{"compound": "tetragonal LiScO2", "space_group": "I41/amd, #141", "method": "diffusion Monte Carlo on cohesion (with LDA's fixed nodes)", "cohesive energy by diffusion Monte Carlo [eV per atom]": 6.03}
{"compound": "monoclinic Mg(IO3)2", "space_group": "P21, #4", "method": "diffusion Monte Carlo on cohesion (with LDA's fixed nodes)", "cohesive energy by diffusion Monte Carlo [eV per atom]": 3.20}
{"compound": "rhombohedral Sc2BPS6", "space_group": "R3, #146", "method": "diffusion Monte Carlo on cohesion (with LDA's fixed nodes)", "cohesive energy by diffusion Monte Carlo [eV per atom]": 4.69}
{"compound": "1T-Sc2CCl2", "method": "diffusion Monte Carlo on cohesion (with LDA's fixed nodes)", "cohesive energy by diffusion Monte Carlo [eV per atom]": 5.40}
{"compound": "monoclinic C6H16NBr", "space_group": "P21, #4", "method": "diffusion Monte Carlo on cohesion (with LDA's fixed nodes)", "cohesive energy by diffusion Monte Carlo [eV per atom]": 4.02}
{"compound": "cubic Y4C3", "space_group": "I-43d, #220", "method": "diffusion Monte Carlo on cohesion (with LDA's fixed nodes)", "cohesive energy by diffusion Monte Carlo [eV per atom]": 6.03}
{"compound": "orthorhombic CaBeC", "space_group": "Pnma, #62", "method": "diffusion Monte Carlo on cohesion (with LDA's fixed nodes)", "cohesive energy by diffusion Monte Carlo [eV per atom]": 4.31}
{"compound": "orthorhombic BeB7", "space_group": "Ima2, #46", "method": "diffusion Monte Carlo on cohesion (with LDA's fixed nodes)", "cohesive energy by diffusion Monte Carlo [eV per atom]": 5.73}